First-principles data

1. solution-phase oxidation by HO2⁻ of the Si–Ge linkage in SiH2F–GeH3 (a cluster mimicking SiGe, with water as solvent), extra explicit H2O: 3, etchant: 1 mol/L, reaction type: multistep oxidation: ωB97M-V/C-PCM//B3LYP-D4 (remark: this method missed its lab check) ΔG of the reactant complex vs. separated reactants (25 °C) 32.5 kJ mol⁻¹, G(adduct intermediate) − G(separated reactants) at 25 °C -48.0 kJ mol⁻¹, Gibbs energy at 25 °C of the 2nd TS (forming bond Ge–O, breaking bonds Si–Ge and O–O) minus that of the separated reactants -10.7 kJ mol⁻¹, free energy of the product complex with respect to the isolated reactants at 25 °C -479.0 kJ mol⁻¹